With DFT (LDA), we obtain for Mg2NF in I4_1/amd a ΔE_f of -2.0 eV/atom.

Calculations on GaPSSe3 in P1 (+0.5% biaxial strain parallel to (001)) with DFT-HSE06 yield a theoretical E_g^dir of 2.945 eV.

Calculations on CsKPdC2 in P3m1 with DFT-PBEsol yield a CBM effective mass of 0.49 m₀.

With DFT-r2SCAN, we obtain for BaAgAl in P4/nmm an average DOS within approximately ±0.2 eV of the Fermi level of 0.901 states/eV per atom, a polarization-averaged intraband plasma energy of 3.514 eV, an intraband plasma energy for polarisation parallel to the basal plane of 4.142 eV, a bare c-axis plasma frequency ω_p,c of 1.650 eV, a directionally averaged resistivity–mean free path product of 16.89 10⁻¹⁶ Ω m² and a basal-plane ρλ of 12.25 10⁻¹⁶ Ω m².

Calculations on Ir3Ge in I4/mcm with DFT-HSE06 yield a ΔE_f of -0.2 eV/atom.

With DFT (LDA), we obtain for monoclinic indium digermanate a theoretical energy gap of 2.1 eV. When it is measured, the band gap is 4.43 eV.

With PET-OMAD-S (machine-learned potential), we obtain for In2BPSb2 in I-4m2 a compression modulus of 62 GPa.

Calculations on half-Heusler ZrCoAs (+1.2% biaxial strain parallel to (001)) with DFT-HSE06 yield a volume of 16 Å3/atom.

With DFT-PBEsol, we obtain for WCuSe2 in P6_3mc an average DOS within approximately ±0.2 eV of the Fermi level of 0.395 states/eV per atom.

With HSE12, we obtain for Na2YBiO4 in P2/m (under 2.5 GPa) a volume of 14 Å3/atom.

Calculations on W2Ti in Cmcm with DFT-r2SCAN yield an average DOS within approximately ±0.2 eV of the Fermi level of 0.827 states/eV per atom.

With DFT-PBEsol, we obtain for Ti6C3N2 in C2/m a lowest optical phonon frequency at Γ (imaginary shown as negative) of 265.0 cm-1, a total EPC strength λ of 0.281 and an electron mean free path λ (300 K) of 8.715 nm.